Computed values

A (101̄1) slab of Ti₆O₂N in P3̄1m was studied in r²SCAN, where its surface energy equals 2.17 J/m2.

Within r2SCAN+rVV10, a (2 1 1) slab of NaCu₂SbS₄ in I4̄ is found to have a surface energy of 0.49 J/m2.

Li2Ni6O7 in R-3m was studied in r2SCAN+U+rVV10, where its share of the equilibrium shape on its main form of face equals 56 % and its elongation of the equilibrium shape equals 1.

Within r²SCAN, a (1 3 3̄) slab of GaAl₂P₃ in Cc is found to have a surface energy of 1.00 J/m2.